Calculated properties

Q: What does HSE give for RbGeVCl6 (P312, no. 149)?
A: The calculated band gap is 1.82 eV.